{"compound": "a-Ga-Zn-O (cation ratio Ga:Zn = 1:5)", "system": "Zn atom (with a share of the trapped electrons; neighbours O at 2.00, 2.00 and 2.09 Å; nearest metal Zn at 2.43 Å; 2.25 Å from the defect) at interstitial H (charge -1; as a hydroxyl; nearest metals Zn at 2.2 Å, Zn at 2.4 Å, Zn at 2.4 Å, Zn at 2.4 Å and Zn at 2.8 Å)", "method": "r2SCAN meta-GGA", "remark": "such values missed their lab check; a learned potential made the glass; it may ionize in a larger cell; metals trap two of the electrons, and in HSE06 such forms are almost never as stable as charge +1; includes a lasting rearrangement of the glass", "electric quadrupole interaction constant C_Q(⁶⁷Zn) [MHz]": 15.8, "η_Q": 0.38}
{"compound": "a-InGaZnO₄ (cooling rate 3 K/ps)", "system": "Zn atom (bonded to 4 O; 3.36 Å from the defect) at interstitial H (charge +1; as a hydroxyl; nearest metals Ga at 2.3 Å, Ga at 2.6 Å, In at 2.8 Å, Zn at 2.9 Å and In at 3.0 Å)", "method": "r2SCAN meta-GGA", "remark": "such values missed their lab check; a learned potential made the glass; includes a lasting rearrangement of the glass", "electric quadrupole interaction constant C_Q(⁶⁷Zn) [MHz]": 35.5, "η_Q": 0.40}
{"compound": "amorphous mixed oxide of indium, gallium and zinc in the atomic proportions 1:3:6", "system": "Zn atom (bonded to 5 O; to 4 O without the defect; 2.64 Å from the defect) at interstitial H (charge -1; as a hydroxyl; nearest metals Zn at 2.3 Å, Zn at 2.4 Å, Ga at 2.6 Å, Zn at 2.6 Å and In at 3.0 Å)", "method": "r2SCAN meta-GGA", "remark": "such values missed their lab check; a learned potential made the glass; metals trap two of the electrons, and in HSE06 such forms are almost never as stable as charge +1; includes a lasting rearrangement of the glass", "electric quadrupole interaction constant C_Q(⁶⁷Zn) [MHz]": 32.5, "η_Q": 0.37}
{"compound": "a-Ga-Zn-O (cation ratio Ga:Zn = 1:2)", "system": "Zn atom (bonded to 4 O at 1.86 to 2.11 Å), defect-free, quenched sample 5", "method": "r2SCAN meta-GGA", "remark": "such values missed their lab check; a learned potential made the glass", "electric quadrupole interaction constant C_Q(⁶⁷Zn) [MHz]": 33.6, "η_Q": 0.52}
{"compound": "a-Ga-Zn-O (cation ratio Ga:Zn = 1:1)", "system": "Zn atom (bonded to 4 O; 2.75 Å from the defect) at interstitial H (charge +1; as a hydroxyl; nearest metals Zn at 2.4 Å, Zn at 2.4 Å, Zn at 2.6 Å, Ga at 2.7 Å and Zn at 2.7 Å)", "method": "r2SCAN meta-GGA", "remark": "such values missed their lab check; a learned potential made the glass; includes a lasting rearrangement of the glass", "electric quadrupole interaction constant C_Q(⁶⁷Zn) [MHz]": -15.2, "η_Q": 0.35}
{"compound": "amorphous In-Zn oxide (In:Zn = 1:1)", "system": "Zn atom (neighbours O at 1.90, 1.94, 2.03 and 2.18 Å; nearest metal In at 2.77 Å; 2.93 Å from the defect) at interstitial H (charge +1; as a hydroxyl; nearest metals Zn at 2.5 Å, Zn at 2.5 Å, Zn at 2.5 Å, In at 2.7 Å and In at 2.8 Å)", "method": "r2SCAN meta-GGA", "remark": "such values missed their lab check; a learned potential made the glass; includes a lasting rearrangement of the glass", "electric quadrupole interaction constant C_Q(⁶⁷Zn) [MHz]": 32.3, "η_Q": 0.69}
{"compound": "amorphous mixed oxide of indium, gallium and zinc in the atomic proportions 1:1:2", "system": "Zn atom (bonded to 4 O; 3.42 Å from the defect) at an O vacancy (charge +2; the missing O was bonded to 1 Ga and 3 Zn; nearest metals Zn at 2.2 Å, Zn at 2.3 Å, Zn at 2.3 Å, Ga at 2.7 Å and Zn at 3.2 Å)", "method": "HSE06 on r²SCAN geometries", "remark": "such values missed their lab check; a learned potential made the glass", "electric quadrupole interaction constant C_Q(⁶⁷Zn) [MHz]": 22.1}
{"compound": "amorphous mixed oxide of indium, gallium and zinc in the atomic proportions 1:2:1", "system": "Zn atom (bonded to 4 O; 3.88 Å from the defect) at interstitial H (charge +1; as a hydroxyl; nearest metals Zn at 2.2 Å, Zn at 2.6 Å, Ga at 2.7 Å, Ga at 2.8 Å and In at 2.9 Å)", "method": "HSE06 on r²SCAN geometries", "remark": "such values missed their lab check; a learned potential made the glass", "electric quadrupole interaction constant C_Q(⁶⁷Zn) [MHz]": 17.7}